DFT results

With ωB97M-V//ωB97X-D3(BJ), we obtain for the gas-phase dissociative electron attachment e⁻ + BH3(SMe2) → BH2(SMe2) + H⁻ (remark: not checked against measurements) a thermodynamic threshold (T = 0 K) of 3.29 eV.
With ωB97M-V/SMD//B3LYP-D4, we obtain for the aqueous cleavage of the Si-O bond of SiH-O at a corner of the cage Si4O6, whose other corners bear H (a cluster model of hydrogen silsesquioxane) by F⁻ (explicit solvation by 3 further H2O, 1 mol dm⁻³ etchant, by an associative mechanism) (remark: this method missed its lab check; rough, as its top isn't a saddle) a ΔG‡(25 °C, largest rise from reactants or any earlier minimum) of 43.7 kJ mol⁻¹ and a log10 of the reaction rate per bond in 1/s from the Eyring equation at 25 °C with 1 M etchant of 5.1.
With r2SCAN with half a core hole, we obtain for an O atom (neighbours Ga at 1.86 Å (which has 4 O), In at 2.10 Å (5 O), In at 2.27 Å (6 O); 2.73 Å from the defect) at an O vacancy (charge +2; the missing O was bonded to 1 In, 1 Ga and 2 Zn; nearest metals Zn at 2.0 Å, Zn at 2.3 Å, In at 2.6 Å, Ga at 2.9 Å and Ga at 3.2 Å) in amorphous In-Ga-Zn oxide (In:Ga:Zn = 5:1:3) (1 eV broadening, energy scale calibrated to ZnO's measured peak) (remark: not checked against measurements; a learned potential made the glass; includes a lasting rearrangement of the glass) an O K-edge σ_abs at peak 1 of 4 of 1.21 Mb, a cross section at the 2nd of 4 maxima in the O K-edge NEXAFS of 0.99 Mb, an O K-edge absorption cross section at the 3rd of 4 peaks of 0.86 Mb and an O K-edge absorption cross section at the 4th of 4 peaks of 0.45 Mb.
With harmonic transition-state theory on optB88-vdW//rev-vdW-DF2, we obtain for the surface reaction CH3CHCH2* → CH3CHCH* + H* on the Si-terminated IrSi(011) surface (axes b < a < c) (remark: the same calculation in rev-vdW-DF2 missed its lab check on barriers) a log₁₀ of the forward rate constant k_f (s⁻¹) at 200 °C of 5.6, a log₁₀ of the forward rate constant k_f (s⁻¹) at 300 °C of 6.9, a log₁₀ of the forward rate constant k_f (s⁻¹) at 400 °C of 7.8, a base-10 logarithm of the per-site reverse rate constant in s⁻¹ at 300 °C and unit coverages of 8.8 and a log10 of the reactive uptake coefficient per gas-surface collision at T = 300 °C of -2.0.
Calculations on an O atom (bonded to 2 In and 2 Zn at 1.95 to 2.18 Å) in amorphous InGaZnO4 of low density (5.24 g/cm³) (defect-free, quenched sample 6) with LAK on r2SCAN geometries (remark: such values missed their lab check; a learned potential made the glass) yield an oxygen-17 quadrupolar coupling C_Q of 2.64 MHz.
With r2SCAN with HSE06 band edges + a polaron self-interaction correction, we obtain for Hf on Sc's site in ScAl7N8 in Cm (an ordered alloy) (remark: such peaks were too low in GaN; this method missed its lab check on levels) an E_em (radiative h⁺ capture, initial charge 0) of 4.12 eV.
Calculations on the etch step CCl4(g) → CCl2 (on 1 O) + 2 Cl (each on 1 Ti) (CCl4 breaking its C-Cl bond) on uncovered (110) surface of TiO2 in the rutile structure (A = 1.15 nm² per surface cell) with rev-vdW-DF2//r2SCAN+rVV10 (remark: not checked against measurements; sensitive to the slab's thickness) yield an initial-state adsorption energy E_ads (negative values indicate binding) of -0.58 eV and a reaction energy referenced to the separated reactants of -2.40 eV.
Calculations on the unimolecular decomposition SbO2(OH)⁻ → O + SbO(OH)⁻ in vacuum with ωB97M-V//ωB97X-D3(BJ) (remark: not checked against measurements) yield an E_diss at 0 K of 3.76 eV.
With r2SCAN + Boltzmann transport with a constant mean free path, we obtain for TaNiP2 in Pnma (r2SCAN structure, axes b < a < c) (remark: this method missed its lab check) an apparent carrier concentration from the magnitude of the mean Hall coefficient at 295 K of 1.02 ×10²² cm⁻³ and a 295 K Hall mobility per nm of MFP of 2.38 cm²/Vs.
Calculations on tricarbonyl(trimethylenemethane)ruthenium adsorbed on a full inhibitor layer of octylphosphonic acid (bound by OctPO3H2 + OH* → PC8H18O3* + H2O; 0.7 per nm²) on methylated amorphous SiO2 with 2.8 Si-CH3/nm² and 1.4 OH/nm² (model of SiOCH) (slab cell with a surface area of 1.45 nm²) with transition-state theory on HSE06-D3(BJ)//r2SCAN+rVV10 (remark: not checked against measurements; one patch of a glass that a learned potential made; the slab may have a lower form; with estimated vibrations) yield an Arrhenius activation energy for molecular desorption (250 °C) of 0.61 eV, a log10 k_des (k_des in s⁻¹) for desorption of the intact molecule at 150 °C of 10.3, a log10 k_des (k_des in s⁻¹) for desorption of the intact molecule at 250 °C of 11.7 and a log10 k_des (k_des in s⁻¹) for desorption of the intact molecule at 350 °C of 12.6.
With r2SCAN+rVV10, we obtain for a free-standing (100) slab of monoclinic (P21/c) ZrO2 with 7 cation layers (zero adsorbate coverage) (remark: not checked against measurements) a mean cation Bader charge Q_B in cation layer 7 from the higher-vacuum-level side of 2.59 e.
With ωB97M-V/SMD//B3LYP-D4, we obtain for the aqueous cleavage of the Si-Ge bond of SiF3-GeH3 (a cluster model of SiGe) by HF (3 further explicit waters, etchant at 1 mol/L, associative path) (remark: this method missed its lab check; a lower path may exist; ωB97M-V's barriers for Ge and SiGe are far above those from measured etch rates) a contribution of the gas-phase electronic energy to Δ‡G at T = 25 °C of 112.1 kJ mol⁻¹, a continuum solvation contribution to the Gibbs energy of activation at 25 °C of -69.6 kJ mol⁻¹, a zero-point correction to the Gibbs free energy barrier at 25 °C of 0.3 kJ mol⁻¹, a thermal enthalpy correction to ΔG‡ (excluding ZPE) at 25 °C of 3.7 kJ mol⁻¹ and a −TΔS‡ at 25 °C of 41.2 kJ mol⁻¹.
Calculations on the gas-phase ion-pair formation e⁻ + HfEtCl3 → HfEtCl2⁺ (rearranged) + Cl⁻ + e⁻ with B2GP-PLYP-D3(BJ)//ωB97X-D3(BJ) (remark: not checked against measurements) yield a thermodynamic threshold (T = 0 K) of 8.67 eV.
With CCSD(T)//ωB97X-D3(BJ), we obtain for the polar dissociation of an isolated CF2Cl2 molecule to CF2Cl⁺ and Cl⁻ by electron impact (remark: not checked against measurements) a thermodynamic threshold (T = 0 K) of 8.42 eV.
With scalar-relativistic r2SCAN, we obtain for the isolated neutral Sc–Cr diatomic system (spin treatment: unrestricted, state: lowest found) a net number of unpaired spins at a separation of 0.2 Å of 1, a net number of unpaired spins at a separation of 0.25 Å of 1, a net number of unpaired spins at a separation of 0.3 Å of 1, a net number of unpaired spins at a separation of 0.35 Å of 1, a net number of unpaired spins at a separation of 0.4 Å of 1 and a net number of unpaired spins at a separation of 0.45 Å of 1.
Calculations on TiCl4 adsorbed on Pt(111), with a quarter layer of O in fcc hollows (2×2) (coverage 0.94 per nm², intact) with r2SCAN+rVV10 (remark: not checked against measurements; the program warned about an electronic state; a bond of the surface opens) yield an electronic adsorption energy ΔE_ads, exothermic negative of -2.19 eV.
With rev-vdW-DF2//r2SCAN+rVV10, we obtain for the reaction Mo(NtBu)2(NMe2)2 → Mo(NtBu)2(NMe2)* + NMe2* (Mo(NtBu)2(NMe2)2 = bis(tert-butylimido)bis(dimethylamido)molybdenum) at a full inhibitor layer of butanethiol (bound by BuSH → C4H9S* + ½ H2; 5.9 per nm²) on clean Mo(110) surface (slab cell with a surface area of 1.54 nm²) (remark: not checked against measurements; a surface atom is drawn up, over an unknown barrier; its electronic state is in doubt; the top may be a constrained point on the way into the layer) an apparent activation energy relative to the separated reactants of 7.41 eV and a transition-state destabilization by the inhibitor (positive if raised), inhibited minus uninhibited surface at their respective best sites of 11.43 eV.
Calculations on vacancy-mediated Cu diffusion in CTa2 in P-3m1, no. 164 (substituting for Ta, as a complex with a vacant Ta site) with HSE06 on r2SCAN geometries (remark: not checked against measurements; a hybrid on so coarse a k-mesh is unreliable in a metal; activation energies built on it missed their lab check) yield an activation energy for migration within the (001) plane of 3.70 eV.
Calculations on the etch step (*Ge)2(*GeF)SiF + HF(g) → (*Ge)2SiF2 + *GeHF (HF breaking the Si-Ge dimer bond; Ge in place of three of the site's Si neighbours) on Si(100) 2×1 with both atoms of every dimer bearing one F (A = 1.18 nm² per surface cell) with r2SCAN+rVV10 (remark: this method missed its lab check on barriers) yield an activation energy from the adsorbed state of 1.38 eV, an E_TS relative to the separated reactants of 0.89 eV and an activation energy of the reverse reaction of 2.57 eV.
Calculations on F_i in a-Ga-Zn-O (Ga:Zn = 5:1) (fluoride site at q = -1, F–Ga bond lengths 1.93 and 1.93 Å, Fermi level at the CBM, referenced to ½F2) with HISS (remark: a learned potential made the glass; not checked against measurements; one site in one model) yield an E^f (q = -1) of -4.05 eV.
With HSE06 ΔSCF on r2SCAN geometries, we obtain for B on Al's site next to interstitial N in wurtzite AlN in P63mc (charge -1, atom: N with 1 B at 1.47 Å, 1 N at 1.49 Å and 3 Al at 1.97 to 2.16 Å, part of the defect) (remark: such values missed their lab check) a N 1s binding energy shift with respect to the pristine bulk of -0.20 eV.
Calculations on the metal atom (of those within 4 Å) whose 1s level changes most at an O vacancy (charge +2) in a-In–Ga–Zn–O with cation ratio In:Ga:Zn = 1:3:2 with r2SCAN (remark: such values missed their lab check; a learned potential made the glass; most sites include a lasting rearrangement of the glass) yield a zinc-67 quadrupolar coupling magnitude C_Q averaged across 9 sites where the atom is zinc of 34.3 MHz, a smallest absolute ⁶⁷Zn quadrupole coupling constant C_Q among 9 sites occupied by Zn of 8.3 MHz, a 9-site maximum of the magnitude of C_Q = eQV_zz/h for Zn-67 where the atom in question is Zn of 53.1 MHz, a SD (1σ) of abs(C_Q) for ⁶⁷Zn over 9 Zn sites of 16.6 MHz, a size of the quadrupole coupling C_Q of ⁶⁷Zn (mean over the 3 sites where it's bonded to 3 O) of 50.8 MHz and a size of the quadrupole coupling C_Q of ⁶⁷Zn (mean over the 4 sites where it's bonded to 4 O) of 20.8 MHz.
Calculations on the gas-phase reaction Ru(EtCp)(dmpd) + Si(NH2)4 → Ru(NHSi(NH2)3)(EtCp) + Hdmpd (second reactant: a molecular model of an amino group; surface modeled: silicon nitride; Hdmpd: 2,4-dimethyl-1,3-pentadiene, dmpd: 2,4-dimethylpentadienyl) with transition-state theory with Eckart tunneling on r2SCAN-D4//ωB97X-D3(BJ) (remark: not checked against measurements) yield a log10 k at 100 °C (high-pressure limit, k in cm³ molecule⁻¹ s⁻¹) of -26.5, a log10 k at 200 °C (high-pressure limit, k in cm³ molecule⁻¹ s⁻¹) of -24.3, a log10 k at 300 °C (high-pressure limit, k in cm³ molecule⁻¹ s⁻¹) of -22.8 and a log10 k at 400 °C (high-pressure limit, k in cm³ molecule⁻¹ s⁻¹) of -21.7.
With ωB97M-V//PBE0-D3(BJ), we obtain for the gas-phase reaction WO2F2 + H2 → WO2HF + HF (remark: not checked against measurements) a one-step barrier height in enthalpy at 298 K with respect to the free reactants of 139.3 kJ mol⁻¹, a ΔG^‡ at 298 K, 1 bar for one step, referenced to isolated reactants of 173 kJ mol⁻¹, a ΔG^‡ at 500 K, 1 bar for one step, referenced to isolated reactants of 198 kJ mol⁻¹ and a ΔG^‡ at 700 K, 1 bar for one step, referenced to isolated reactants of 223 kJ mol⁻¹.